Calculated properties

Q: What does MACE-MPA-0 (machine-learned potential) give for rhombohedral Ru$_{3}$WO$_{8}$ in R$\bar{3}$, rhombohedral (remark: without LO-TO splitting)?
A: The highest Γ-point phonon frequency is 600 cm⁻¹.

Task: estimate the DFT (PBE) result for CuPt-ordered InP$_{0.5}$As$_{0.5}$ in R3m, rhombohedral (+3% biaxial strain in the (0001) plane) (remark: without LO-TO splitting).
Answer: highest Γ-point phonon frequency 285 cm⁻¹

Q: What does DFT (PBEsol) give for rhombohedral MoAl$_{6}$O$_{12}$ in R$\bar{3}$, rhombohedral (remark: without LO-TO splitting)?
A: The highest Γ-point phonon frequency is 846 cm⁻¹.

Q: What does EAM (force field) give for rhombohedral Ni$_{2}$FePt in R3m, rhombohedral (remark: without LO-TO splitting)?
A: The highest Γ-point phonon frequency is 291 cm⁻¹.